rev-vdW-DF2 predicts that Mn_6 on clean Si(100)-p(2×2) with buckled dimers (lowest form found, unreacted with the surface) (remark: the same calculation in r2SCAN+rVV10 missed its lab check; an atom lies within the surface; includes a change of depth between the clusters; the flat form isn't level) has a fragmentation energy into adsorbed clusters of 4 and 2 atoms of 0.93 eV. PBE0-D3(BJ)//ωB97X-D3(BJ) gives gas-phase oxidative addition of HF at Rh(C$_{2}$H$_{4}$)(acac) to form RhH(C$_{2}$H$_{4}$)(acac)F (acac: acetylacetonate) (remark: the same calculation in ωB97M-V missed its lab check on transition metals' reaction enthalpies; a species has a lower, rearranged form) a ΔH$_{r}$(T = 298 K) of -47.2 kJ/mol. r2SCAN on HSE06 geometries predicts that Ti replacing Mg complexed with Al replacing Mg in MgO (charge +1, spin 1, about C2v symmetry, nucleus: Mg with 6 O at 2.09 to 2.30 Å, 2.98 Å from the atom with the most spin, mean of 2 alike) has a ²⁵Mg NQCC of 6.04 MHz and a site spin magnetisation (Voronoi-cell integration) of 0.011 electrons. optB88-vdW on rev-vdW-DF2 geometries gives an ordered monolayer of the sulfonic acid C8H18O3S (R-SO3H → RSO3* + ½ H2, R = octyl) on bare (110)-oriented RuAl surface (3.99 molecules per nm², 1 per cell) (remark: this kind of calculation missed its lab check; r2SCAN+rVV10's magnetism here may be an artefact; such changes were mostly too negative; noisy by about 0.05 eV) a work function shift ΔΦ on coating of -0.60 eV. PW6B95-D3(BJ)//ωB97X-D3(BJ) predicts that the reactant complex of the gas-phase oxygen transfer Pt(CH$_{3}$)$_{2}$(CO) + N$_{2}$O → PtO(CH$_{3}$)$_{2}$(CO) + N$_{2}$ (singlet) (remark: not checked against measurements) has a relative enthalpy at 298 K (vs. separated reactants) of -23.4 kJ/mol. r2SCAN+rVV10//rev-vdW-DF2 gives the reaction Al(N(CH3)2)2(EtCp)* → Al(N(CH3)2)(EtCp)* + N(CH3)2* on Al-terminated NiAl(100) (remark: the same calculation in rev-vdW-DF2 missed its lab check; an adsorbate's ring lies on the surface, and has nearly left its metal) an activation energy (E$_{a}$) relative to the adsorbed reactant state of 0.88 eV. LDA on r2SCAN+rVV10 geometries gives a freestanding (100)-oriented nonpolar Pbcn Hf$_{0.5}$Zr$_{0.5}$O$_{2}$ thin film with a thickness of 4 cation layers (indexed on a 4.9 × 5.7 × 5.2 Å cell, Hf and Zr in alternate planes, bare) (remark: not checked against measurements; it may have no barrier to the lower form; only metastable) an E$_{surf}$ (mean of both faces) of 2.06 J/m2, an energy difference E − E$_{m}$ (m: bulk monoclinic P21/c phase) of 1145.7 meV per cation and an absolute difference in E$_{vac}$ between the top and bottom surfaces of 0.00 eV. HISS gives S on O's site next to Sn on Si's site in α-quartz SiO2 (space group P3221) (net spin 1 μB at charge +3 and 0 μB at charge +2, in a metastable form at charge +3) (remark: it has rearranged away from the named sites; one charge is never the lowest (negative U); an unsure charge correction; such values missed their lab check) a vertical emission energy for radiative capture of an electron by the defect in charge state +3 of 6.82 eV and a vertical valence-band-to-defect transition energy, initial charge +3 of 2.15 eV. transition-state theory with Eckart tunneling on PBE0-D3(BJ)//ωB97X-D3(BJ) predicts that the gas-phase protolysis Ru(CH3)Cp(CO)2 + HBr → RuCpBr(CO)2 + CH4 (remark: the same calculation in ωB97M-V missed its lab check on rates) has a base-10 logarithm of the limiting high-pressure rate constant k$_{∞}$ in cm³ molecule⁻¹ s⁻¹ at 100 °C of -21.8, a base-10 logarithm of the limiting high-pressure rate constant k$_{∞}$ in cm³ molecule⁻¹ s⁻¹ at 200 °C of -20.1, a base-10 logarithm of the limiting high-pressure rate constant k$_{∞}$ in cm³ molecule⁻¹ s⁻¹ at 300 °C of -18.9 and a base-10 logarithm of the limiting high-pressure rate constant k$_{∞}$ in cm³ molecule⁻¹ s⁻¹ at 400 °C of -18.1. DD-PBE0 on HSE06 geometries predicts that a Ga vacancy complexed with Be replacing Ga in GaN (charge -1, spin 3/2, about C1 symmetry, nucleus: Ga with 4 N at 1.93 to 1.95 Å, 3.93 Å from the atom with the most spin) (remark: the isotropic part lacks core polarization) has an A$_{iso}$(⁶⁹Ga) of -30.6 MHz and a dipolar hyperfine coupling T(⁶⁹Ga) (A∥ = A$_{iso}$ + 2T) of 0.94 MHz. PBEsol + Landauer transport predicts that nickel at the Σ27 (115)[1$\bar{1}$0] symmetric tilt grain boundary in fcc Cu (substituting for Cu, 3.01 solute atoms per nm²) (remark: the same calculation in r2SCAN missed its lab check on pure metals' clean boundaries; may depend on the cell's size; the solute hardly binds there; the solute's site lies off the boundary plane; may not be converged; the boundary changed form in its last relaxation) has a solute contribution to the specific grain boundary resistance of 0.029 fΩ m², an areal resistance of 0.150 fΩ m², an average reflection probability R of 14.6 % and a ballistic Landauer conductance per unit area of 0.9682 ×10¹⁵ S/m². HSE06 predicts that As on O's site in beta-Ga2O3 (space group C2/m) (on the 4i site with 3 Ga neighbours at a mean 1.87 Å) (remark: this charge state isn't settled) has a d$_{min}$(As–O), q = +7 of 1.71 Å and an off-center distance of the As dopant, charge state +7 of 2.45 Å.